Calculated properties

With LDA, we obtain for Li2TaNbO6 in R3 (R3 order with 60% unlike pairs) an energy difference ΔE with respect to the R3 arrangement having 70% dissimilar-atom pairs of 111.5 meV/atom.